DFT results

Q: What does transition-state theory on r2SCAN+rVV10 give for the reaction O-[C3H9Si]* + HfCpCl3 → O-Hf(C5H5)Cl2* + [C3H9Si]Cl (HfCpCl3 = trichloro(cyclopentadienyl)hafnium) at a full inhibitor layer of (dimethylamino)trimethylsilane (bound by SiMe3(NMe2) + H* → SiC3H9* + C2H7N; 2.5 per nm²) on a-HfO₂ (6.7 OH/nm²) (supercell area 1.19 nm², p_gas = 10 Pa) (remark: not checked against measurements; from a constrained structure, not a true saddle; one patch of a glass that a learned potential made; the products lie above the transition state; with estimated vibrations)?
A: The kB T² d ln k/dT for the reaction from the adsorbed state at 250 °C is 0.63 eV, the log10 of the prefactor of the reaction from the adsorbed state in s⁻¹ at 250 °C is 12.0, the log10 of the forward rate constant from the adsorbed state (s⁻¹) at 250 °C is 5.9 and the log10 of the reaction probability at 250 °C is -5.7.

Q: What does B3LYP-D4/C-PCM with 12 explicit outer waters give for the aqueous species SeO₃(OH)⁻ (tetrahedral geometry, singlet state)?
A: The mean bond length ⟨Se–O_oxo⟩ is 1.644 Å, the d_avg(Se–OH) is 1.731 Å, the average number of solute–outer water hydrogen bonds with the solute as donor is 1 and the mean number of hydrogen bonds donated to the solute by outer-shell water molecules is 6.7.